YOsIr (space group Amm2), (100) surface | r2SCAN | surface energy γ 2.14 J/m^2
hexagonal barium tetragermanate (space group P-6c2) | r2SCAN | shear modulus 53 GPa | Young's modulus E 139 GPa